When BaAu3Ga (I4mm) is calculated with MACE-MPA-0 (machine-learned potential), the lowest optical phonon at the zone centre (negative if imaginary) is 20.47 cm⁻¹.
We ran PET-OMat-S (machine-learned potential) on orthorhombic ordered Rb2Zr0.5Ti0.5P2 (I222, No. 23) and found that its lowest optical phonon at the zone centre (negative if imaginary) is 48.28 cm⁻¹.
We ran MACE-MPA-0 (machine-learned potential) on ScCuZnAl (F-43m) and found that its lowest optical phonon at the zone centre (negative if imaginary) is 116.5 cm⁻¹.
We ran PET-OMat-S (machine-learned potential) on In$_{5}$PSb$_{4}$ (R3m) and found that its lowest optical phonon at the zone centre (negative if imaginary) is 20.03 cm⁻¹.
When LaTa$_{2}$Si$_{2}$ (I4/mmm) is calculated with PET-OMAD-S (machine-learned potential), the lowest optical phonon at the zone centre (negative if imaginary) is 117.3 cm⁻¹.
We ran PET-OMat-S (machine-learned potential) on TaNi$_{2}$Pd (Pmmn) and found that its lowest optical phonon at the zone centre (negative if imaginary) is 94.00 cm⁻¹.
We ran HSE06 on Hf$_{3}$Nb$_{3}$Ir$_{2}$ (Pmm2) and found that its lowest optical phonon at the zone centre (negative if imaginary) is 68.02 cm⁻¹.
We ran SevenNet-0 (machine-learned potential) on Sc$_{3}$Au$_{2}$Zn$_{2}$Ge$_{2}$ (Cm) and found that its lowest optical phonon at the zone centre (negative if imaginary) is 34.57 cm⁻¹.
When mercuric bromide (Cmc2$_{1}$) (4.5 GPa) is calculated with r2SCAN+D3(BJ), the lowest optical phonon at the zone centre (negative if imaginary) is 28.95 cm⁻¹.
When Pd$_{2}$Ga (I4/mcm) is calculated with PET-MAD-S 1.6 (machine-learned potential), the lowest optical phonon at the zone centre (negative if imaginary) is 76.60 cm⁻¹.
When HfZrNi$_{4}$ (F-43m) is calculated with SevenNet-l3i5 (machine-learned potential), the lowest optical phonon at the zone centre (negative if imaginary) is 84.34 cm⁻¹.
We ran PET-OMat-S (machine-learned potential) on TiPtAl$_{2}$ (P2$_{1}$/m) and found that its lowest optical phonon at the zone centre (negative if imaginary) is 77.10 cm⁻¹.